Relaxed structures from a DFT study of these cases:
- a 2-atom W cluster on bare IrO2(110)
- a single W adatom on bare IrO2(110)
- a 3-atom W cluster on bare IrO2(110)
- a 4-atom W cluster on bare IrO2(110)
- a 5-atom W cluster on bare IrO2(110)
- a 6-atom W cluster on bare IrO2(110)

They can include metastable forms and reference structures, such as a clean host or a free molecule. Learned potentials proposed many of the starting structures, and made any amorphous part.

A slab (Ir36O72W4), relaxed in PBEsol with the first 36 atoms held:
112
Lattice="11.395 0 0 -4.3741 10.5221 0 0 0 27.2" pbc="T T F"
O 0 0 2
O 8.767 1.754 2
O 6.139 3.507 2
O 3.51 5.261 2
O 0.882 7.015 2
O -1.746 8.768 2
O 2.398 0.748 3.21
Ir 4.383 0.877 3.21
Ir 10.081 0.877 3.21
O 6.369 1.006 3.21
O -0.23 2.501 3.21
Ir 1.755 2.63 3.21
Ir 7.453 2.63 3.21
O 3.741 2.76 3.21
O 8.536 4.255 3.21
Ir -0.873 4.384 3.21
Ir 4.824 4.384 3.21
O 1.112 4.514 3.21
O 5.908 6.008 3.21
Ir 2.196 6.138 3.21
Ir 7.894 6.138 3.21
O -1.516 6.267 3.21
O 3.28 7.762 3.21
Ir -0.432 7.892 3.21
Ir 5.266 7.892 3.21
O 7.251 8.021 3.21
O 0.652 9.516 3.21
Ir -3.06 9.645 3.21
Ir 2.638 9.645 3.21
O 4.623 9.775 3.21
O 0 0 4.419
O 8.767 1.754 4.419
O 6.139 3.507 4.419
O 3.51 5.261 4.419
O 0.882 7.015 4.419
O -1.746 8.768 4.419
O 4.48 1.094 5.139
O -0.719 4.581 5.147
O 8.052 6.301 5.126
O 5.419 8.103 5.117
O 2.769 9.873 5.123
O 1.882 2.846 5.152
Ir 5.714 0.066 6.319
O 2.016 0.19 6.287
O -0.604 1.945 6.293
O 8.163 3.695 6.27
Ir -2.133 5.309 6.349
O 5.532 5.451 6.285
Ir 6.635 7.06 6.301
O 2.906 7.207 6.293
Ir 3.988 8.828 6.303
O 0.273 8.958 6.296
Ir 0.039 0.06 6.359
O 6.809 1.688 6.411
Ir 3.092 1.817 6.365
Ir 8.801 1.819 6.351
Ir 0.479 3.565 6.375
Ir 6.175 3.568 6.368
Ir 3.542 5.321 6.385
Ir 0.919 7.073 6.383
O 7.706 8.693 6.409
Ir -1.714 8.831 6.376
O 5.074 10.459 6.377
O 4.186 3.438 6.46
O 1.562 5.192 6.463
O -1.064 6.944 6.455
O 7.837 6.041 7.536
O 5.329 7.889 7.479
O 2.603 9.669 7.495
O 4.302 0.765 7.567
O 1.716 2.587 7.61
O -0.905 4.341 7.601
O 0.14 0.171 8.319
O 8.866 1.967 8.296
O 6.23 3.641 8.343
O 3.549 5.328 8.378
O 0.908 7.092 8.381
O -1.699 8.906 8.364
O 4.713 9.906 9.097
O 3.358 7.862 9.329
Ir 4.421 1.02 9.502
O 6.396 1.137 9.547
Ir 10.178 1.056 9.451
Ir 7.975 6.234 9.468
Ir 5.378 8.01 9.467
Ir 2.717 9.787 9.485
Ir 7.492 2.735 9.581
Ir 1.809 2.752 9.561
O 3.791 2.871 9.636
Ir -0.813 4.496 9.553
Ir 4.921 4.462 9.599
O 6.009 6.105 9.645
Ir 2.209 6.197 9.577
O -1.475 6.367 9.632
Ir -0.432 8.011 9.62
O 7.338 8.1 9.608
Ir -3.008 9.735 9.612
O 2.448 0.868 9.717
O 8.598 4.359 9.671
O -0.158 2.642 9.803
O 1.14 4.601 9.787
O 0.698 9.659 9.814
O 8.719 1.507 10.847
O 6.202 3.574 10.769
O -1.726 8.873 10.802
O 6.669 10.397 10.911
O 3.611 5.345 10.975
O 0.954 7.224 10.954
W 3.889 7.249 11.248
W 4.693 10.068 11.214
W 1.926 8.834 11.603
W 3.735 8.839 13.178

A slab (Ir36O72W5, net moment 1.1 μB), relaxed in r2SCAN+rVV10 with the first 36 atoms held:
113
Lattice="11.395 0 0 -4.3741 10.5221 0 0 0 27.2" pbc="T T F"
O 0 0 2
O 8.767 1.754 2
O 6.139 3.507 2
O 3.51 5.261 2
O 0.882 7.015 2
O -1.746 8.768 2
O 2.398 0.748 3.21
Ir 4.383 0.877 3.21
Ir 10.081 0.877 3.21
O 6.369 1.006 3.21
O -0.23 2.501 3.21
Ir 1.755 2.63 3.21
Ir 7.453 2.63 3.21
O 3.741 2.76 3.21
O 8.536 4.255 3.21
Ir -0.873 4.384 3.21
Ir 4.824 4.384 3.21
O 1.112 4.514 3.21
O 5.908 6.008 3.21
Ir 2.196 6.138 3.21
Ir 7.894 6.138 3.21
O -1.516 6.267 3.21
O 3.28 7.762 3.21
Ir -0.432 7.892 3.21
Ir 5.266 7.892 3.21
O 7.251 8.021 3.21
O 0.652 9.516 3.21
Ir -3.06 9.645 3.21
Ir 2.638 9.645 3.21
O 4.623 9.775 3.21
O 0 0 4.419
O 8.767 1.754 4.419
O 6.139 3.507 4.419
O 3.51 5.261 4.419
O 0.882 7.015 4.419
O -1.746 8.768 4.419
O 4.286 0.74 5.114
O 1.62 2.494 5.119
O -1.007 4.234 5.135
O 7.777 5.944 5.136
O 5.203 7.727 5.121
O 2.554 9.474 5.109
O 6.748 1.552 6.292
Ir 3.018 1.718 6.311
O 4.112 3.323 6.272
Ir 0.394 3.461 6.346
O 1.475 5.078 6.284
O -1.159 6.83 6.298
O 7.617 8.58 6.308
Ir 3.925 8.696 6.314
O 4.998 10.324 6.292
Ir 1.291 10.452 6.302
O 1.937 0.085 6.42
Ir 8.733 1.684 6.379
O -0.682 1.83 6.445
Ir 6.103 3.44 6.364
Ir 3.465 5.2 6.354
Ir 9.162 5.202 6.371
O 5.458 5.324 6.434
Ir 6.55 6.943 6.355
Ir 0.826 6.956 6.364
O 2.824 7.081 6.408
Ir -1.802 8.716 6.362
O 0.189 8.839 6.382
Ir 6.972 10.466 6.378
O 8.088 3.568 6.463
O 4.398 0.91 7.484
O 1.776 2.697 7.539
O 2.674 9.618 7.502
O -0.842 4.44 7.602
O 7.906 6.163 7.614
O 5.303 7.937 7.557
O 6.061 3.405 8.322
O 3.401 5.103 8.298
O 0.741 6.797 8.326
O -1.954 8.516 8.344
O 8.672 1.591 8.369
O 6.869 10.372 8.379
O 0.567 9.329 9.062
O 2.314 0.585 9.273
Ir 4.308 0.653 9.436
O 3.204 7.562 9.427
O 6.293 0.803 9.526
Ir 7.335 2.515 9.55
Ir -1.019 4.25 9.53
Ir 4.711 4.282 9.539
Ir -0.516 7.735 9.539
Ir 5.182 7.717 9.475
Ir 2.535 9.414 9.494
Ir 9.923 0.705 9.644
O -0.432 2.376 9.596
Ir 1.58 2.524 9.601
O 5.823 5.864 9.558
Ir 2.124 5.962 9.55
Ir 7.802 5.984 9.553
Ir -3.209 9.437 9.563
O 3.639 2.614 9.749
O 8.418 4.117 9.704
O 4.534 9.558 9.723
O 0.978 4.368 9.8
O -1.622 6.119 9.795
O 7.126 7.845 9.835
O 3.449 5.16 10.745
O 5.832 3.173 10.838
O 0.975 7.119 10.82
O -1.739 8.774 10.908
O 8.401 1.385 10.96
W 1.691 0.81 11.127
O 7 10.501 11.11
W 6.66 0.562 11.496
W 4.442 1.851 11.672
W -0.344 9.882 11.795
W 1.705 8.675 11.858

A slab (Ir36O72W5, net moment 0.7 μB), relaxed in r2SCAN+rVV10 with the first 36 atoms held:
113
Lattice="11.395 0 0 -4.3741 10.5221 0 0 0 27.2" pbc="T T F"
O 0 0 2
O 8.767 1.754 2
O 6.139 3.507 2
O 3.51 5.261 2
O 0.882 7.015 2
O -1.746 8.768 2
O 2.398 0.748 3.21
Ir 4.383 0.877 3.21
Ir 10.081 0.877 3.21
O 6.369 1.006 3.21
O -0.23 2.501 3.21
Ir 1.755 2.63 3.21
Ir 7.453 2.63 3.21
O 3.741 2.76 3.21
O 8.536 4.255 3.21
Ir -0.873 4.384 3.21
Ir 4.824 4.384 3.21
O 1.112 4.514 3.21
O 5.908 6.008 3.21
Ir 2.196 6.138 3.21
Ir 7.894 6.138 3.21
O -1.516 6.267 3.21
O 3.28 7.762 3.21
Ir -0.432 7.892 3.21
Ir 5.266 7.892 3.21
O 7.251 8.021 3.21
O 0.652 9.516 3.21
Ir -3.06 9.645 3.21
Ir 2.638 9.645 3.21
O 4.623 9.775 3.21
O 0 0 4.419
O 8.767 1.754 4.419
O 6.139 3.507 4.419
O 3.51 5.261 4.419
O 0.882 7.015 4.419
O -1.746 8.768 4.419
O 4.315 0.704 5.128
O 1.683 2.456 5.108
O -0.956 4.271 5.108
O 7.779 6.031 5.117
O 5.155 7.786 5.129
O 2.518 9.473 5.137
O 6.752 1.56 6.304
Ir 3.052 1.692 6.323
O 4.122 3.321 6.274
Ir 0.43 3.453 6.29
O 1.491 5.082 6.266
Ir 3.472 5.21 6.346
Ir 9.153 5.218 6.306
O -1.157 6.837 6.308
Ir 6.526 6.967 6.338
O 7.615 8.586 6.327
O 5 10.335 6.321
O 1.955 0.079 6.439
Ir 8.736 1.691 6.366
O -0.668 1.831 6.403
Ir 6.104 3.445 6.359
O 8.088 3.58 6.405
O 5.454 5.336 6.396
Ir 0.834 6.968 6.368
O 2.821 7.095 6.429
Ir -1.796 8.719 6.39
Ir 3.903 8.72 6.363
Ir 1.293 10.46 6.369
Ir 6.987 10.469 6.386
O 0.193 8.847 6.458
O 1.818 2.656 7.492
O -0.881 4.377 7.455
O 7.847 6.125 7.538
O 4.429 0.942 7.586
O 5.285 7.942 7.58
O 2.656 9.669 7.621
O 6.012 3.346 8.324
O 3.443 5.179 8.287
O 0.815 6.94 8.335
O 8.598 1.485 8.353
O -1.857 8.65 8.396
O 6.947 10.394 8.402
O -0.296 2.386 9.217
O 1.11 4.382 9.337
O 8.478 4.09 9.44
Ir -0.879 4.293 9.406
Ir 4.282 0.711 9.516
Ir 1.731 2.473 9.538
Ir 7.292 2.459 9.549
Ir 4.685 4.282 9.544
O 5.743 5.904 9.469
Ir 2.149 6.008 9.534
Ir 5.127 7.793 9.502
Ir 9.941 0.712 9.592
Ir 7.714 6.006 9.551
O -1.661 6.151 9.617
O 3.172 7.659 9.635
Ir -0.506 7.758 9.58
Ir 2.519 9.524 9.563
O 2.342 0.558 9.659
O 6.225 0.859 9.748
O 3.655 2.614 9.733
O 7.082 7.899 9.717
O 0.555 9.378 9.707
Ir -3.159 9.482 9.668
O 4.505 9.639 9.859
O 3.41 5.146 10.738
O 6.139 3.631 10.837
O 0.652 6.525 10.868
O 8.601 1.631 10.973
O -1.956 8.329 10.981
O 0.005 0.13 11.093
W 0.057 2.051 11.137
W 8.992 3.547 11.354
W -2.153 6.451 11.644
W -0.186 4.978 11.782
W 7.188 4.985 11.904

A slab (Ir36O72W5, net moment 1 μB), relaxed in r2SCAN+rVV10 with the first 36 atoms held:
113
Lattice="11.395 0 0 -4.3741 10.5221 0 0 0 27.2" pbc="T T F"
O 0 0 2
O 8.767 1.754 2
O 6.139 3.507 2
O 3.51 5.261 2
O 0.882 7.015 2
O -1.746 8.768 2
O 2.398 0.748 3.21
Ir 4.383 0.877 3.21
Ir 10.081 0.877 3.21
O 6.369 1.006 3.21
O -0.23 2.501 3.21
Ir 1.755 2.63 3.21
Ir 7.453 2.63 3.21
O 3.741 2.76 3.21
O 8.536 4.255 3.21
Ir -0.873 4.384 3.21
Ir 4.824 4.384 3.21
O 1.112 4.514 3.21
O 5.908 6.008 3.21
Ir 2.196 6.138 3.21
Ir 7.894 6.138 3.21
O -1.516 6.267 3.21
O 3.28 7.762 3.21
Ir -0.432 7.892 3.21
Ir 5.266 7.892 3.21
O 7.251 8.021 3.21
O 0.652 9.516 3.21
Ir -3.06 9.645 3.21
Ir 2.638 9.645 3.21
O 4.623 9.775 3.21
O 0 0 4.419
O 8.767 1.754 4.419
O 6.139 3.507 4.419
O 3.51 5.261 4.419
O 0.882 7.015 4.419
O -1.746 8.768 4.419
O 4.332 0.72 5.116
O 1.665 2.459 5.101
O -0.988 4.248 5.102
O 7.749 6.014 5.124
O 5.137 7.728 5.143
O 2.541 9.464 5.138
O 6.752 1.574 6.31
Ir 3.048 1.692 6.296
O 4.113 3.328 6.278
Ir 0.406 3.452 6.285
O 1.484 5.078 6.287
Ir 9.155 5.224 6.303
O -1.142 6.837 6.281
O 7.619 8.597 6.315
O 4.997 10.343 6.315
Ir 1.308 10.464 6.35
O 1.954 0.077 6.415
Ir 8.733 1.704 6.375
O -0.681 1.834 6.362
Ir 6.093 3.461 6.364
O 8.082 3.594 6.418
Ir 3.465 5.213 6.377
O 5.451 5.346 6.447
Ir 0.847 6.963 6.368
Ir 6.534 6.976 6.367
Ir -1.784 8.716 6.361
Ir 3.919 8.718 6.38
O 0.208 8.846 6.432
Ir 6.978 10.479 6.377
O 2.831 7.095 6.458
O 4.435 0.958 7.531
O 1.799 2.616 7.473
O -0.881 4.431 7.458
O 7.963 6.231 7.567
O 5.286 7.929 7.624
O 2.661 9.688 7.612
O 6.009 3.397 8.326
O 0.821 6.948 8.347
O -1.845 8.619 8.324
O 8.639 1.587 8.366
O 3.41 5.153 8.365
O 6.895 10.374 8.369
O -0.342 2.384 8.977
Ir 4.28 0.728 9.432
Ir 1.621 2.43 9.448
Ir -1.003 4.219 9.42
O 1.022 4.357 9.374
O 2.308 0.559 9.516
O 8.371 4.121 9.486
Ir 7.704 5.998 9.489
Ir 2.552 9.541 9.548
Ir 9.982 0.786 9.595
O 6.239 0.887 9.623
Ir 7.274 2.507 9.573
O 3.632 2.582 9.627
Ir 4.714 4.216 9.598
O 5.75 5.878 9.616
Ir 2.129 6.088 9.555
Ir -0.542 7.82 9.588
Ir 5.145 7.789 9.56
O 0.562 9.411 9.575
Ir -3.145 9.453 9.579
O 7.128 7.872 9.674
O -1.687 6.144 9.775
O 3.191 7.689 9.77
O 4.527 9.666 9.842
O 6.027 3.391 10.768
O -1.838 8.661 10.787
O 7.035 10.414 10.945
O 8.569 1.669 10.961
O 3.313 4.997 11.008
O 0.809 7.01 10.977
W 1.595 4.177 11.304
W 9.934 2.95 11.537
W -0.507 5.678 11.458
W 0.482 1.617 11.634
W 0.034 3.932 13.242

A slab (Ir36O72W5), relaxed in r2SCAN+rVV10 with the first 36 atoms held:
113
Lattice="11.395 0 0 -4.3741 10.5221 0 0 0 27.2" pbc="T T F"
O 0 0 2
O 8.767 1.754 2
O 6.139 3.507 2
O 3.51 5.261 2
O 0.882 7.015 2
O -1.746 8.768 2
O 2.398 0.748 3.21
Ir 4.383 0.877 3.21
Ir 10.081 0.877 3.21
O 6.369 1.006 3.21
O -0.23 2.501 3.21
Ir 1.755 2.63 3.21
Ir 7.453 2.63 3.21
O 3.741 2.76 3.21
O 8.536 4.255 3.21
Ir -0.873 4.384 3.21
Ir 4.824 4.384 3.21
O 1.112 4.514 3.21
O 5.908 6.008 3.21
Ir 2.196 6.138 3.21
Ir 7.894 6.138 3.21
O -1.516 6.267 3.21
O 3.28 7.762 3.21
Ir -0.432 7.892 3.21
Ir 5.266 7.892 3.21
O 7.251 8.021 3.21
O 0.652 9.516 3.21
Ir -3.06 9.645 3.21
Ir 2.638 9.645 3.21
O 4.623 9.775 3.21
O 0 0 4.419
O 8.767 1.754 4.419
O 6.139 3.507 4.419
O 3.51 5.261 4.419
O 0.882 7.015 4.419
O -1.746 8.768 4.419
O 4.295 0.749 5.141
O 1.715 2.521 5.141
O -0.918 4.268 5.125
O 7.819 6.029 5.103
O 5.165 7.803 5.108
O 2.526 9.52 5.128
O 6.758 1.588 6.32
O 4.138 3.337 6.33
O 1.504 5.092 6.332
Ir 9.192 5.222 6.315
O -1.123 6.845 6.315
Ir 6.551 6.987 6.285
O 7.648 8.603 6.294
Ir 3.917 8.746 6.328
O 5.014 10.364 6.304
O 1.973 0.092 6.423
Ir 3.053 1.718 6.377
Ir 8.744 1.72 6.364
O -0.658 1.846 6.41
Ir 0.428 3.467 6.355
Ir 6.121 3.467 6.374
O 8.105 3.601 6.385
Ir 3.494 5.218 6.362
O 5.476 5.357 6.388
Ir 0.86 6.98 6.368
O 2.847 7.11 6.411
Ir -1.76 8.731 6.377
O 0.22 8.864 6.427
Ir 1.297 10.491 6.364
Ir 7.01 10.484 6.361
O -0.874 4.357 7.545
O 7.859 6.162 7.469
O 5.327 7.982 7.503
O 4.419 0.915 7.612
O 1.778 2.674 7.619
O 2.68 9.702 7.574
O 8.699 1.626 8.336
O 3.476 5.146 8.315
O 0.868 6.97 8.339
O 7.012 10.444 8.317
O 6.062 3.378 8.361
O -1.761 8.733 8.366
O 8.454 4.176 9.369
Ir 7.775 6.1 9.444
O -1.583 6.207 9.398
Ir 5.183 7.818 9.408
Ir 4.321 0.795 9.549
Ir 7.37 2.451 9.55
Ir -0.918 4.294 9.546
O 5.808 5.947 9.505
O 3.242 7.684 9.52
Ir 2.578 9.558 9.501
Ir 10.047 0.72 9.553
Ir 1.704 2.54 9.572
Ir 4.737 4.301 9.584
Ir 2.212 6.058 9.552
Ir -0.413 7.867 9.555
O 7.157 7.97 9.557
Ir -3.129 9.59 9.588
O 4.568 9.669 9.554
O 2.347 0.668 9.655
O 3.682 2.672 9.686
O 0.635 9.461 9.739
O 6.301 0.875 9.768
O -0.285 2.399 9.768
O 1.07 4.436 9.822
O 3.485 5.218 10.761
O 6.953 10.422 10.765
O 8.794 1.616 10.85
O 0.903 6.87 10.851
O 6.071 3.417 10.986
O -1.8 8.694 10.989
W 7.735 4.349 11.268
W -2.023 6.796 11.291
W 9.83 3.087 11.77
W -0.054 5.342 11.776
W -2.05 5.036 13.175

A slab (Ir36O72W5, net moment 2.4 μB), relaxed in r2SCAN+rVV10 with the first 36 atoms held:
113
Lattice="11.395 0 0 -4.3741 10.5221 0 0 0 27.2" pbc="T T F"
O 0 0 2
O 8.767 1.754 2
O 6.139 3.507 2
O 3.51 5.261 2
O 0.882 7.015 2
O -1.746 8.768 2
O 2.398 0.748 3.21
Ir 4.383 0.877 3.21
Ir 10.081 0.877 3.21
O 6.369 1.006 3.21
O -0.23 2.501 3.21
Ir 1.755 2.63 3.21
Ir 7.453 2.63 3.21
O 3.741 2.76 3.21
O 8.536 4.255 3.21
Ir -0.873 4.384 3.21
Ir 4.824 4.384 3.21
O 1.112 4.514 3.21
O 5.908 6.008 3.21
Ir 2.196 6.138 3.21
Ir 7.894 6.138 3.21
O -1.516 6.267 3.21
O 3.28 7.762 3.21
Ir -0.432 7.892 3.21
Ir 5.266 7.892 3.21
O 7.251 8.021 3.21
O 0.652 9.516 3.21
Ir -3.06 9.645 3.21
Ir 2.638 9.645 3.21
O 4.623 9.775 3.21
O 0 0 4.419
O 8.767 1.754 4.419
O 6.139 3.507 4.419
O 3.51 5.261 4.419
O 0.882 7.015 4.419
O -1.746 8.768 4.419
O 4.283 0.737 5.112
O 1.615 2.492 5.119
O -1.008 4.23 5.134
O 7.772 5.934 5.135
O 5.202 7.724 5.12
O 2.55 9.466 5.108
O 6.749 1.554 6.288
Ir 3.018 1.719 6.308
O 4.112 3.324 6.269
Ir 0.396 3.463 6.347
O 1.478 5.079 6.284
O -1.157 6.833 6.299
O 7.62 8.583 6.31
Ir 3.928 8.698 6.311
O 5 10.327 6.293
Ir 1.293 10.454 6.298
O 1.939 0.088 6.42
Ir 8.733 1.687 6.378
O -0.681 1.834 6.444
Ir 6.105 3.443 6.363
Ir 3.468 5.202 6.352
Ir 9.165 5.205 6.37
O 5.461 5.327 6.43
Ir 6.553 6.946 6.354
Ir 0.83 6.958 6.362
O 2.828 7.084 6.405
Ir -1.798 8.718 6.364
O 0.192 8.842 6.377
Ir 6.974 10.47 6.381
O 8.09 3.572 6.457
O 4.398 0.914 7.475
O 1.778 2.696 7.542
O 2.678 9.623 7.498
O -0.836 4.449 7.602
O 7.914 6.175 7.612
O 5.316 7.955 7.556
O 6.065 3.408 8.32
O 3.409 5.108 8.293
O 0.751 6.805 8.324
O -1.938 8.541 8.347
O 8.68 1.607 8.366
O 6.881 10.392 8.381
O 0.576 9.329 9.053
O 2.313 0.594 9.342
Ir 4.315 0.654 9.422
O 3.209 7.56 9.431
O 6.299 0.802 9.509
Ir 7.335 2.514 9.547
Ir -1.015 4.25 9.529
Ir 4.715 4.28 9.535
Ir 2.128 5.961 9.545
Ir 7.807 5.983 9.549
Ir -0.511 7.737 9.54
Ir 5.187 7.716 9.472
Ir 2.541 9.412 9.489
Ir 9.922 0.705 9.643
O -0.428 2.377 9.609
Ir 1.589 2.525 9.603
O 5.827 5.864 9.554
Ir -3.208 9.445 9.575
O 3.645 2.61 9.744
O 8.42 4.118 9.712
O 4.536 9.557 9.709
O 0.983 4.37 9.78
O -1.617 6.119 9.786
O 7.13 7.844 9.812
O 3.449 5.155 10.74
O 5.825 3.163 10.835
O 0.98 7.109 10.821
O -1.762 8.742 10.895
O 8.389 1.374 10.957
O 6.965 10.436 11.066
W 1.636 0.836 11.189
W 6.643 0.55 11.485
W 4.416 1.84 11.656
W -0.373 9.87 11.737
W 1.699 8.667 11.861

A slab (Ir36O72W5, net moment 0.2 μB), relaxed in r2SCAN+rVV10 with the first 36 atoms held:
113
Lattice="11.395 0 0 -4.3741 10.5221 0 0 0 27.2" pbc="T T F"
O 0 0 2
O 8.767 1.754 2
O 6.139 3.507 2
O 3.51 5.261 2
O 0.882 7.015 2
O -1.746 8.768 2
O 2.398 0.748 3.21
Ir 4.383 0.877 3.21
Ir 10.081 0.877 3.21
O 6.369 1.006 3.21
O -0.23 2.501 3.21
Ir 1.755 2.63 3.21
Ir 7.453 2.63 3.21
O 3.741 2.76 3.21
O 8.536 4.255 3.21
Ir -0.873 4.384 3.21
Ir 4.824 4.384 3.21
O 1.112 4.514 3.21
O 5.908 6.008 3.21
Ir 2.196 6.138 3.21
Ir 7.894 6.138 3.21
O -1.516 6.267 3.21
O 3.28 7.762 3.21
Ir -0.432 7.892 3.21
Ir 5.266 7.892 3.21
O 7.251 8.021 3.21
O 0.652 9.516 3.21
Ir -3.06 9.645 3.21
Ir 2.638 9.645 3.21
O 4.623 9.775 3.21
O 0 0 4.419
O 8.767 1.754 4.419
O 6.139 3.507 4.419
O 3.51 5.261 4.419
O 0.882 7.015 4.419
O -1.746 8.768 4.419
O 4.311 0.696 5.127
O 1.684 2.459 5.108
O -0.956 4.272 5.108
O 7.774 6.021 5.116
O 5.155 7.785 5.129
O 2.508 9.46 5.136
O 6.755 1.564 6.303
Ir 3.056 1.696 6.322
O 4.126 3.325 6.273
Ir 0.432 3.458 6.289
O 1.493 5.087 6.265
Ir 3.475 5.215 6.345
Ir 9.156 5.223 6.305
O -1.155 6.841 6.309
Ir 6.53 6.971 6.336
O 7.619 8.591 6.328
O 5.003 10.34 6.32
O 1.959 0.085 6.437
Ir 8.739 1.696 6.365
O -0.663 1.837 6.401
Ir 6.107 3.45 6.358
O 8.092 3.585 6.402
O 5.457 5.342 6.395
Ir 0.837 6.973 6.366
O 2.825 7.1 6.425
Ir -1.792 8.724 6.389
Ir 3.906 8.725 6.361
Ir 1.296 10.465 6.368
Ir 6.99 10.473 6.385
O 0.196 8.853 6.455
O 1.825 2.668 7.489
O -0.877 4.383 7.455
O 7.851 6.131 7.538
O 4.439 0.958 7.584
O 5.301 7.966 7.578
O 2.665 9.681 7.617
O 6.019 3.358 8.323
O 3.45 5.188 8.283
O 0.821 6.949 8.332
O 8.607 1.497 8.352
O -1.849 8.658 8.393
O 6.954 10.405 8.4
O -0.288 2.396 9.214
O 1.119 4.392 9.339
O 8.487 4.099 9.443
Ir -0.871 4.302 9.406
Ir 4.29 0.719 9.514
Ir 1.739 2.482 9.534
Ir 7.299 2.469 9.547
Ir 4.693 4.293 9.54
O 5.75 5.913 9.46
Ir 2.158 6.019 9.528
Ir 5.135 7.803 9.499
Ir 9.948 0.721 9.591
Ir 7.721 6.014 9.55
O -1.654 6.16 9.62
O 3.18 7.669 9.624
Ir -0.498 7.768 9.577
Ir 2.527 9.534 9.559
O 2.349 0.567 9.654
O 6.234 0.867 9.745
O 3.663 2.623 9.73
O 7.088 7.909 9.719
O 0.563 9.387 9.704
Ir -3.152 9.492 9.663
O 4.513 9.648 9.861
O 3.423 5.163 10.731
O 6.146 3.645 10.834
O 0.662 6.537 10.866
O 8.612 1.645 10.971
O -1.95 8.341 10.979
O 0.013 0.14 11.09
W 0.068 2.06 11.134
W 9.004 3.56 11.357
W -2.144 6.466 11.639
W -0.176 4.992 11.782
W 7.197 4.995 11.902

A slab (Ir36O72W5, net moment 2.6 μB), relaxed in r2SCAN+rVV10 with the first 36 atoms held:
113
Lattice="11.395 0 0 -4.3741 10.5221 0 0 0 27.2" pbc="T T F"
O 0 0 2
O 8.767 1.754 2
O 6.139 3.507 2
O 3.51 5.261 2
O 0.882 7.015 2
O -1.746 8.768 2
O 2.398 0.748 3.21
Ir 4.383 0.877 3.21
Ir 10.081 0.877 3.21
O 6.369 1.006 3.21
O -0.23 2.501 3.21
Ir 1.755 2.63 3.21
Ir 7.453 2.63 3.21
O 3.741 2.76 3.21
O 8.536 4.255 3.21
Ir -0.873 4.384 3.21
Ir 4.824 4.384 3.21
O 1.112 4.514 3.21
O 5.908 6.008 3.21
Ir 2.196 6.138 3.21
Ir 7.894 6.138 3.21
O -1.516 6.267 3.21
O 3.28 7.762 3.21
Ir -0.432 7.892 3.21
Ir 5.266 7.892 3.21
O 7.251 8.021 3.21
O 0.652 9.516 3.21
Ir -3.06 9.645 3.21
Ir 2.638 9.645 3.21
O 4.623 9.775 3.21
O 0 0 4.419
O 8.767 1.754 4.419
O 6.139 3.507 4.419
O 3.51 5.261 4.419
O 0.882 7.015 4.419
O -1.746 8.768 4.419
O 4.237 0.699 5.133
O 1.635 2.433 5.141
O -0.945 4.2 5.128
O 7.801 5.957 5.109
O 5.139 7.727 5.102
O 2.504 9.52 5.114
O 6.742 1.575 6.299
O 4.117 3.318 6.304
O 1.501 5.069 6.302
Ir 9.189 5.197 6.319
O -1.136 6.827 6.28
Ir 6.543 6.955 6.296
O 7.624 8.576 6.286
Ir 3.904 8.72 6.294
O 5 10.334 6.277
Ir 1.273 10.48 6.343
Ir 3.029 1.7 6.374
Ir 8.736 1.693 6.364
Ir 0.416 3.448 6.37
Ir 6.102 3.454 6.373
O 8.097 3.581 6.428
Ir 3.484 5.199 6.371
O 5.464 5.332 6.367
Ir 0.849 6.954 6.356
O 2.833 7.09 6.411
Ir -1.785 8.712 6.365
O 0.201 8.844 6.43
Ir 6.987 10.46 6.378
O 1.948 0.073 6.457
O -0.673 1.824 6.451
O 7.94 6.15 7.492
O 5.238 7.925 7.476
O 2.698 9.735 7.527
O 4.42 0.926 7.6
O 1.784 2.671 7.621
O -0.807 4.499 7.585
O 8.703 1.597 8.324
O 0.795 6.859 8.3
O -1.799 8.667 8.334
O 6.027 3.323 8.359
O 3.402 5.073 8.356
O 6.95 10.399 8.366
O 5.818 5.846 8.983
O 7.131 7.863 9.406
Ir 2.523 9.485 9.426
Ir 4.295 0.741 9.528
O 8.454 4.05 9.525
Ir -0.967 4.177 9.505
Ir 7.769 5.948 9.468
O 3.13 7.595 9.511
Ir -0.467 7.746 9.548
Ir 5.117 7.686 9.451
O 0.571 9.376 9.531
Ir -3.096 9.537 9.55
Ir 9.952 0.711 9.593
O 6.288 0.832 9.604
O -0.32 2.316 9.61
Ir 7.387 2.412 9.57
Ir 1.674 2.468 9.552
Ir 4.744 4.234 9.579
Ir 2.034 5.965 9.561
O 4.484 9.604 9.624
O 0.993 4.337 9.662
O 2.343 0.618 9.755
O 3.65 2.602 9.815
O -1.614 6.097 9.823
O 8.68 1.593 10.764
O 0.795 6.882 10.751
O 6.09 3.258 10.945
O 3.327 5.123 10.942
O -1.797 8.535 10.878
O 6.856 10.253 10.995
W 6.702 8.357 11.321
W 6.683 5.015 11.548
W 4.705 6.313 11.58
W -2.644 6.927 11.677
W 6.742 6.8 13.283
